First-principles data

According to rev-vdW-DF2//r2SCAN+rVV10, initially adsorbate-free monoclinic HfO2(001) (restructured, HBr uptake of 11.4 molecules nm⁻²) (1.05 nm^2 surface supercell) (remark: a rebuilt layer, which a real surface needn't reach) has a change in the vacuum level from the unmodified surface, with potentials aligned deep in the slab of 0.28 eV.